Calculated properties

orthorhombic CuNiMnO₄(013) (space group Imma, #74) was studied in r2SCAN+U, where its E_surf equals 1.62 J/m^2.
Within r2SCAN meta-GGA, chalcopyrite BeGeN₂(102) is found to have an E_surf of 2.44 J/m^2.
Within r2SCAN meta-GGA, orthorhombic Mg₂Rh₃Si(110) (space group Cmmm, #65) is found to have an E_surf of 1.89 J/m^2.
hexagonal Sc₃PdAl₃Ge₂(202̄1) (space group P6̄2m, #189) was studied in r2SCAN+rVV10, where its E_surf equals 1.58 J/m^2.